Calculated properties

At the r2SCAN level, the point defect Sb_Ta in LiNbO3-type lithium tantalate shows a Bader charge of the Sb atom (defect charge 0) of 3.14 e and a Bader charge of the Sb atom (defect charge -2) of 2.15 e. According to r2SCAN+rVV10, the point defect Sb_Mo in 2H-molybdenum ditelluride (P6_3/mmc) (remark: this charge state isn't settled) has a Bader charge of the Sb atom (defect charge -1) of 0.53 e. According to r2SCAN, Sb on Hf's site in HfZrO4 (P-1) (an ordered alloy) has a Bader charge of the Sb atom (defect charge +1) of 3.06 e and a Bader charge of the Sb atom (defect charge -1) of 2.08 e.